PbAm2O2 (space group I4/mmm) by DFT-r2SCAN → wavelength at the reflectance minimum 400 nm, reflectivity at the dip 14 %
Ga3RuZr3Ge2 (space group P-62m, hexagonal) by DFT-r2SCAN → wavelength at the reflectance minimum 480 nm, reflectivity at the dip 47 %
GaAu2AgSc4 (space group R-3m, rhombohedral) by DFT-r2SCAN → wavelength at the reflectance minimum 740 nm, reflectivity at the dip 39 %
Y3Mg3RhAu2 (space group P-62m) by DFT-r2SCAN → wavelength at the reflectance minimum 400 nm, reflectivity at the dip 45 %